gas-phase dissociation CF3COMe⁺ → CH3C(O)CF2 + F⁺, parent molecule: 1,1,1-trifluoroacetone by ωB97M-V//ωB97X-D3(BJ) (remark: not checked against measurements) -> E_diss at 0 K 11.93 eV
the gas-phase dissociation Mo(EtCp)(CO)2(NO)⁺ → Mo(EtCp)(CO)(NO) + CO⁺ by ωB97M-V//ωB97X-D3(BJ) (remark: not checked against measurements; the double hybrid and the other functionals disagree) -> E_diss at 0 K 8.97 eV